Calculated properties

When Y5Ge2O12 in C2/m, monoclinic is calculated with DFT (r2SCAN), the √⟨u_a²⟩ of O at 298 K is 0.073 Å, the O rms displacement from equilibrium along b, ⟨u_b²⟩^(1/2), at 298 K is 0.072 Å and the rms vibrational amplitude of oxygen in the c direction at 298 K is 0.075 Å.

When potassium barium niobium oxide (KBa3NbO6) in R-3c, rhombohedral is calculated with DFT (r2SCAN), the rms vibrational amplitude of potassium in the c direction at 298 K is 0.077 Å, the u_rms of K perpendicular to c at 298 K is 0.123 Å, the rms vibrational amplitude of barium in the c direction at 298 K is 0.094 Å, the u_rms of Ba perpendicular to c at 298 K is 0.090 Å, the rms vibrational amplitude of niobium in the c direction at 298 K is 0.069 Å and the u_rms of Nb perpendicular to c at 298 K is 0.068 Å.

We ran DFT (r2SCAN) on Zr4ON3 in Cmmm, orthorhombic and found that its √⟨u_a²⟩ of Zr at 298 K is 0.057 Å, its Zr rms displacement from equilibrium along b, ⟨u_b²⟩^(1/2), at 298 K is 0.057 Å, its rms vibrational amplitude of zirconium in the c direction at 298 K is 0.060 Å, its √⟨u_a²⟩ of O at 298 K is 0.071 Å, its O rms displacement from equilibrium along b, ⟨u_b²⟩^(1/2), at 298 K is 0.073 Å and its rms vibrational amplitude of oxygen in the c direction at 298 K is 0.078 Å.

When potassium iron sulfide (K7Fe5S10) in C2/c, monoclinic is calculated with r²SCAN+rVV10, the √⟨u_a²⟩ of S at 298 K is 0.121 Å, the S rms displacement from equilibrium along b, ⟨u_b²⟩^(1/2), at 298 K is 0.137 Å and the rms vibrational amplitude of sulfur in the c direction at 298 K is 0.131 Å.